Simulation summary

[r2SCAN+rVV10 with HSE06 band edges] LaOF (100)/In6S7 (100) heterostructure, fit 2: hole barrier from the film into the substrate = -2.34 eV, electron barrier from the substrate into the film = 3.35 eV
[r2SCAN+rVV10 with HSE06 band edges] YAlO3 (001)/cubic ZnS (110) heterostructure: hole barrier from the film into the substrate = -1.98 eV, electron barrier from the substrate into the film = 1.97 eV
[r2SCAN+rVV10 with HSE06 band edges] P63mc CdS(10-10) on P63mc CdSe(10-10): hole barrier from the film into the substrate = -0.554 eV, electron barrier from the substrate into the film = 0.180 eV
[r2SCAN+rVV10 with HSE06 band edges] PbSe (100)/KLaS2 (0001) heterostructure, fit 3: hole barrier from the film into the substrate = -0.466 eV, electron barrier from the substrate into the film = -3.60 eV